Simulation summary

| crystal | space group | functional | result |
|---|---|---|---|
| Al₄BaPd | Cmcm | r²SCAN | absolute value of the nuclear quadrupole coupling constant of palladium 28.7 MHz; highest NQR transition frequency for Pd 8.60 MHz |
| AlCaGa | P4/nmm | r²SCAN | absolute value of the nuclear quadrupole coupling constant of gallium 0.863 MHz; highest NQR transition frequency for Ga 0.431 MHz; electric field gradient V_zz at Al -1.38 ×10²¹ V/m²; η_Q(Al) 0.00; absolute value of the nuclear quadrupole coupling constant of aluminum 4.88 MHz; highest NQR transition frequency for Al 1.46 MHz |
| Ba₃LiO₆Tc | C2/c | r²SCAN | absolute value of the nuclear quadrupole coupling constant of technetium 27.8 MHz; highest NQR transition frequency for Tc 4.60 MHz |
| Ba₂LaO₆Pu | P2₁/c | r²SCAN+U | absolute value of the nuclear quadrupole coupling constant of lanthanum 16.2 MHz; highest NQR transition frequency for La 3.24 MHz |